Calculated properties

compound	symmetry	case	functional	remark	substitution energy [eV]
AcScO3	Imma	Sr substituting for Ac, 1 in 8	OFR2	doubtful: it includes the strain energy of another functional's geometry	3.6